Computed values

Calculations on Mn₂Rh₃Ge (Cmmm) with DFT-r2SCAN yield a volume of 13.9 Å³ per atom.